DFT results

[r2SCAN meta-GGA] MoSi2 in I4/mmm, bound Cl–vacancy pair, with the vacancy on the Si site,, Cl coordinated by 5 Mo and 9 Si: closest Cl-Mo contact = 2.47 Å, closest Cl-Si contact = 2.68 Å, distance from Cl to the nearest ideal Si lattice site (vacant) = 0.13 Å